{"compound": "P21/c ZrO2 with 9.38% of the cations replaced by Ni, charge-balanced by O vacancies at 4.69% site concentration", "system": "stress-free, one quasi-random Zr29Ni3O61 cell", "method": "r2SCAN+rVV10", "mean static permittivity (at fixed strain)": 18.5, "lowest principal static permittivity (at fixed strain)": 16.2, "middle principal static permittivity (at fixed strain)": 18.8, "highest principal static permittivity (at fixed strain)": 20.5}
{"compound": "gaseous MoCl(CO)5", "system": "name: pentacarbonylchloromolybdenum", "method": "ωB97M-V//ωB97X-D3(BJ)", "Mo 4d share of the orbital emptied by vertical ionization [%]": 57, "Cl 3p share of the orbital emptied by vertical ionization [%]": 16, "O 2p share of the orbital emptied by vertical ionization [%]": 14, "C 2p share of the orbital emptied by vertical ionization [%]": 10, "root-mean-square radius of the orbital emptied by vertical ionization [Å]": 2.0}
{"compound": "gas-phase reaction MoO(OtBu)4 → MoO(OtBu)3 + OtBu", "method": "a collision-limit estimate on ωB97M-V//PBE0-D3(BJ)", "remark": "not checked against measurements", "log10 of an upper bound on the high-pressure rate constant in s⁻¹ (200 °C)": -4.3, "log10 of an upper bound on the high-pressure rate constant in s⁻¹ (300 °C)": 0.1, "log10 of an upper bound on the high-pressure rate constant in s⁻¹ (400 °C)": 3.3}
{"compound": "the reaction CH3CH2CH2* → CH3CH2CH* + H* on Mo/N-terminated β-Mo2N(001)", "method": "harmonic transition-state theory on rev-vdW-DF2", "remark": "this method missed its lab check on barriers", "log10 of the forward rate constant in s⁻¹ (200 °C)": 8.3, "log10 of the forward rate constant in s⁻¹ (300 °C)": 9.1, "log10 of the forward rate constant in s⁻¹ (400 °C)": 9.6, "log10 of the backward rate constant in s⁻¹ (300 °C, per site at unit coverages)": 5.5}
{"compound": "uncovered (111) face of iridium", "system": "C atom (in C4CrO4; bonded to O and Cr, and to Ir of the surface) of reacted Cr(CO)6 (split into C4CrO4 (on Ir) and 2 × CO (on Ir)), coverage 0.98 per nm²", "method": "r2SCAN ΔSCF on r2SCAN+rVV10 geometries", "remark": "not checked against measurements; other products may be lower", "core-level C 1s binding-energy shift (relative to C bonded to O and Cr in gaseous Cr(CO)6, after adding the adsorbate-free surface's work function) [eV]": -2.69, "initial-state part of the C 1s shift (relative to C bonded to O and Cr in gaseous Cr(CO)6, after adding the adsorbate-free surface's work function) [eV]": 0.16, "final-state (screening) part of the C 1s shift (relative to C bonded to O and Cr in gaseous Cr(CO)6, after adding the adsorbate-free surface's work function) [eV]": -2.85}
{"compound": "yttrium- and scandium-doped Pca2_1 ZrO2 with the two dopants on 3.12% and 3.12% of the cation sites respectively and 1.56% of the O sites vacant for charge compensation", "system": "stress-free, one quasi-random Zr30YScO63 cell, single domain, axis 1 the long one and 3 along the polarization as counted from fluorite", "method": "DFT (PBEsol)", "remark": "not checked against measurements", "elastic constant C44 [GPa]": 76, "elastic constant C55 [GPa]": 76, "elastic constant C66 [GPa]": 109}
{"compound": "Sn(OtBu)4 adsorbed on α-cristobalite SiO2(101) with 4.9 single silanols per nm²", "system": "coverage 0.61 per nm², intact", "method": "r2SCAN+rVV10", "net Bader charge on the adsorbate [e]": 0.08, "vacuum level shift on adsorption [eV]": -0.89}
{"compound": "CF4 precursor or reactant on an unpassivated monoclinic HfO2(-111) surface", "system": "coverage 0.76 per nm², intact", "method": "rev-vdW-DF2//r2SCAN+rVV10", "remark": "not checked against measurements", "adsorption energy (negative if bound) [eV]": -0.26}
{"compound": "amorphous InGaZnO4", "system": "O atom (neighbours Ga at 1.82 Å (which has 4 O), Zn at 1.95 Å (4 O), Zn at 1.97 Å (4 O); 5.86 Å from the defect) at an O vacancy (charge +1; the missing O was bonded to 2 Ga and 1 Zn; nearest metals Ga at 1.1 Å, Zn at 2.1 Å, Ga at 2.8 Å, Ga at 3.0 Å and Ga at 3.2 Å)", "method": "HSE06 on r2SCAN geometries", "remark": "not checked against measurements; a learned potential made the glass; this form is never the stable one in HSE06", "isotropic ¹⁷O hyperfine coupling [MHz]": -51.1, "principal ¹⁷O hyperfine value (smallest in size) [MHz]": -43.2, "principal ¹⁷O hyperfine value (middle in size) [MHz]": -43.3, "principal ¹⁷O hyperfine value (largest in size) [MHz]": -66.6}
{"compound": "gaseous RhHCl3I", "method": "ωB97M-V//ωB97X-D3(BJ)", "remark": "the singlet is spin-contaminated, so the true gap may be twice this; a species has a lower, rearranged form", "energy of the singlet relative to the triplet [kJ/mol]": 4.1}
{"compound": "NH3-induced splitting of Si(OH)F2-OSiH3 (SiO2 model cluster) at its Si–O bond under aqueous conditions", "system": "3 further explicit waters, etchant at 1 mol/L, associative path", "method": "ωB97M-V/C-PCM//B3LYP-D4", "remark": "this method missed its lab check", "Gibbs energy barrier at 25 °C (largest rise from the reactants or any minimum reached first, even off the path) [kJ/mol]": 83.8, "log10 of the Eyring rate per bond in s⁻¹ (25 °C, 1 mol/L of etchant)": -1.9}
{"compound": "YMgAg", "space_group": "P-62m", "system": "r2SCAN structure", "method": "r2SCAN meta-GGA", "mean Fermi velocity [×10⁵ m/s]": 4.48}
{"compound": "isolated system of one neutral silicon atom and one neutral ruthenium atom", "system": "lowest electronic state found, the interaction energy over the bare nuclei's repulsion", "method": "scalar-relativistic r2SCAN", "remark": "not checked against measurements", "screening function (0.5 Å apart)": 0.0652, "screening function (0.6 Å apart)": 0.0446, "screening function (0.7 Å apart)": 0.0316, "screening function (0.8 Å apart)": 0.0227, "screening function (0.9 Å apart)": 0.0160, "screening function (1 Å apart)": 0.0110}
{"compound": "amorphous mixed oxide of indium, gallium and zinc in the atomic proportions 3:1:2", "system": "O atom (bonded to 1 In, 1 Ga and 2 Zn at 1.88 to 2.32 Å), defect-free, quenched sample 4", "method": "HSE06 on r2SCAN geometries", "remark": "such values missed their lab check; a learned potential made the glass", "quadrupole coupling C_Q of ¹⁷O [MHz]": -2.52}
{"compound": "O vacancy near the interface of SiO2 on 4H-SiC, polar (0001)/(000-1) faces", "system": "5.0 Å into the amorphous SiO2 from interface 1, the Si face, (0001), of 4H-SiC against SiO2, at a site bonded to 2 Si", "method": "HSE06 hybrid DFT", "remark": "one site in one model; shallow levels aren't counted", "stable charge across the gap of 4H-SiC [e]": 0.00}
{"compound": "electron-attachment-induced cleavage of vapor-phase MnO2Cl into neutral MnO2 and the atomic chlorine anion", "method": "CCSD(T)//ωB97X-D3(BJ)", "remark": "not checked against measurements; some of this molecule's thresholds have a large triples correction; a ground state's spin is unsure; spin-contaminated", "thermochemical threshold energy at 0 K [eV]": -0.09}
{"compound": "slab of Si0.5Ge0.5(100)-(2×1) with each dimer atom's dangling bond saturated by one Cl and a further 0.8 O atoms adsorbed per nm²", "system": "removal of one surface atom as GeO(g), 1.23 nm² cell", "method": "r2SCAN+rVV10", "remark": "not checked against measurements; a rebuilt layer, which a real surface needn't reach; an upper bound; one random arrangement of the alloy", "removal energy (at the easiest site found, with any ligands taken from the surface) [eV]": 5.56}
{"compound": "amorphous In-Ga oxide (In:Ga = 3:1)", "system": "O atom (bonded to 3 In and 1 Ga; 2.88 Å from the defect) at interstitial H (charge -1; as H on metal; nearest metals In at 1.8 Å, In at 1.9 Å, Ga at 2.8 Å, Ga at 3.2 Å and In at 3.5 Å)", "method": "r2SCAN meta-GGA", "remark": "not checked against measurements; a learned potential made the glass; usually not the lowest form at this charge; without the cell's charged background, about 0.2 eV higher per unit of positive charge; with the core hole its sign may differ", "initial-state O 1s binding-energy shift (relative to its element's mean in the defect-free film) [eV]": -0.11, "initial-state O 1s binding-energy shift (relative to the same atom without the defect) [eV]": -0.05}
{"compound": "NH* → H* + N* on Al/Sc-terminated Al3Sc(111)", "method": "harmonic transition-state theory on rev-vdW-DF2", "remark": "this method missed its lab check on barriers", "log10 of the forward rate constant in s⁻¹ (200 °C)": -3.6, "log10 of the forward rate constant in s⁻¹ (300 °C)": -0.6, "log10 of the forward rate constant in s⁻¹ (400 °C)": 1.4, "log10 of the backward rate constant in s⁻¹ (300 °C, per site at unit coverages)": 2.0}
{"compound": "subsurface interstitial O under the Si-terminated Mo3Si(110) surface", "system": "1.5 O atoms/nm², most stable site 2.15 to 4.3 Å deep", "method": "rev-vdW-DF2", "height of O above the clean surface's top atoms [Å]": -3.56, "distance from O to the nearest Si [Å]": 1.70, "distance from O to the nearest Mo [Å]": 2.02, "Bader charge of O [e]": -1.42}
{"compound": "ScAl7N8", "space_group": "Cm", "system": "Ge on Al's site, an ordered alloy, on the 2a site with 4 N neighbours at a mean 1.91 Å", "method": "DD-RSH-CAM", "remark": "a further charge may be stable; this method missed its lab check", "highest stable charge [e]": 1}
{"compound": "bare, unpassivated (10-10) AlN", "system": "Ru atom (bonded to 5 C, and to 2 N and 2 Al of the surface) of intact adsorbed RuCp2, coverage 1.08 per nm²", "method": "r2SCAN on r2SCAN+rVV10 geometries", "remark": "partly dissociated, with a bond stretched by over 18%", "Bader charge of Ru (ground state) [e]": 0.57, "Bader charge of Ru (with the core hole, counting its charge) [e]": 0.34, "adsorbate's gain of Bader electrons with the core hole (which overstates the charge transfer)": 0.50}
{"compound": "amorphous mixed oxide of indium, gallium and zinc in the atomic proportions 10:1:1", "system": "O atom (bonded to 3 In and 1 Ga at 1.92 to 2.43 Å), defect-free, quenched sample 2", "method": "HSE06 on r2SCAN geometries", "remark": "such values missed their lab check; a learned potential made the glass", "quadrupole coupling C_Q of ¹⁷O [MHz]": 2.40}
{"compound": "amorphous mixed oxide of indium, gallium and zinc in the atomic proportions 2:1:1", "system": "H atom (neighbours Zn at 1.70 Å (which has 3 O), Ga at 1.99 Å (2 O), In at 2.14 Å (5 O); nearest O at 2.69 and 2.88 Å) at an O vacancy holding one H (charge -1; as H on metal; the missing O was bonded to 1 In, 1 Ga and 1 Zn; nearest metals Zn at 1.9 Å, In at 2.2 Å, Ga at 2.4 Å, Ga at 3.0 Å and Ga at 3.4 Å)", "method": "LAK on r2SCAN geometries", "remark": "such values missed their lab check, which had only other elements; a learned potential made the glass; metals trap two of the electrons, and in HSE06 such forms are almost never as stable as charge +1; includes a lasting rearrangement of the glass", "quadrupole coupling C_Q of ²H [MHz]": 0.038, "field-gradient asymmetry η": 0.80}
{"compound": "inward transport of boron atoms at the (111)-oriented copper surface", "system": "2.0 B atoms/nm², from its most stable site on the surface to that up to 2.15 Å deep", "method": "rev-vdW-DF2 + harmonic transition-state theory", "remark": "not checked against measurements", "log10 of the rate constant in s⁻¹ (200 °C)": 9.8, "log10 of the rate constant in s⁻¹ (300 °C)": 10.3, "log10 of the rate constant in s⁻¹ (400 °C)": 10.7}
{"compound": "Li2LaTa2O7", "space_group": "I4/mmm", "system": "r2SCAN structure", "method": "HSE06 hybrid DFT", "product ρλ of resistivity and mean free path (constant mean free path, along a) [×10⁻¹⁶ Ω m²]": 26.3, "product ρλ of resistivity and mean free path (constant mean free path, along c) [×10⁻¹⁶ Ω m²]": 21500, "product ρλ of resistivity and mean free path (constant mean free path, from the conductivity's mean over directions) [×10⁻¹⁶ Ω m²]": 39.4}
{"compound": "Rh", "space_group": "#225", "system": "free-standing 0.76 nm thick (100) film, 4 atomic layers, with 6.9 F atoms/nm² adsorbed in an ordered layer on the top face, 300 K, current along [011]", "method": "PBEsol on rescaled r2SCAN geometries", "remark": "not checked against measurements; functionals differ widely on its moments", "ballistic conductance per width [G₀/nm]": 13.9, "ballistic conductance per cross-sectional area [×10¹⁵ S/m²]": 1.42, "ratio to the bulk's ballistic conductance per area": 0.612, "ratio to the bulk's conductivity (at the same constant relaxation time)": 0.366, "ratio to the clean film's ballistic conductance (along the same crystal direction)": 0.583}
{"compound": "a regular Zn-O bond near the interface of amorphous Al2O3 on amorphous InGaZn4O7", "system": "0.2 Å into the amorphous Al2O3 from interface 1, total charge 0, reaction: Zn-O + H2 → Zn-H + H-O", "method": "r2SCAN + harmonic transition-state theory", "remark": "one path at one site in one model; only H's modes are counted, with one too many at the saddle; no tunnelling; not checked against measurements", "kinetic isotope effect on the forward rate, hydrogen over deuterium (at 125 °C)": 0.9, "kinetic isotope effect on the forward rate, hydrogen over deuterium (at 400 °C)": 1.1, "kinetic isotope effect on the reverse rate, hydrogen over deuterium (at 125 °C)": 1.2, "kinetic isotope effect on the reverse rate, hydrogen over deuterium (at 400 °C)": 1.1}
{"compound": "amorphous SiBCN with 8 at.% H (Si28B24N54C8H10 model)", "system": "reaction Si-C + NH3 → Si-NH2 + H-C of one molecule with one Si-C bond, at one 1.77 Å bond picked for a low transition state and for a low product, with the attacked Si bonded to 2 N and 1 C, and the leaving C to 1 B and 2 Si at angles of 110° and 117° to the bond", "method": "r2SCAN+rVV10", "remark": "the glass is a bond-switching model; this glass's gap and easiest reactions may be those of defects", "zero-point correction to the energy of the molecule beside the bond before it reacts (relative to the free gas and the empty glass) [eV]": 0.15}
{"compound": "CsCl-type ScZn", "method": "RPBE//rev-vdW-DF2", "remark": "not checked against measurements", "harmonic free energy of formation at 200 °C [eV/atom]": -0.355, "harmonic free energy of formation at 300 °C [eV/atom]": -0.352, "harmonic free energy of formation at 400 °C [eV/atom]": -0.350}
{"compound": "Si(100)-(2×1), with one H on each dimer atom", "system": "N atom (in C3CoNO4; bonded to O and Co, and to Si of the surface) of reacted Co(CO)3(NO) (inserted into a surface Si-Si bond), coverage 0.85 per nm²", "method": "PBEsol ΔSCF on r2SCAN+rVV10 geometries", "remark": "not checked against measurements; other products may be lower; less sure, as electrons probably drifted into a level that the hole pulls down", "core-level N 1s binding-energy shift (relative to N bonded to O and Co in gaseous Co(CO)3(NO)) [eV]": -5.06}
{"compound": "hydroxylated (010) face of beta-Ga2O3, originally bearing 5.8 terminal and 5.8 bridging OH per square nanometer, of which 11.6 per square nanometer are replaced by bromine", "system": "reaction OH(surface) + HBr(g) → Br(surface) + H2O(g), 1.37 nm² cell", "method": "RPBE//r2SCAN+rVV10", "remark": "not checked against measurements; a rebuilt layer, which a real surface needn't reach", "mean reaction energy (from zero up to this coverage) [eV]": -0.13, "mean reaction energy (from 8.7 per nm² up to this coverage) [eV]": 0.18}